DFT results

1. gaseous Pt(CO)2(PMe3), name: dicarbonyl(trimethylphosphine)platinum: ωB97M-V//ωB97X-D3(BJ) Pt 5d character of the orbital vacated on vertical ionization 31 %, P 3p character of the orbital vacated on vertical ionization 22 %, C 2p character of the orbital vacated on vertical ionization 17 %, O 2p character of the orbital vacated on vertical ionization 11 %, P 3s character of the orbital vacated on vertical ionization 6 %, C 2s character of the orbital vacated on vertical ionization 5 %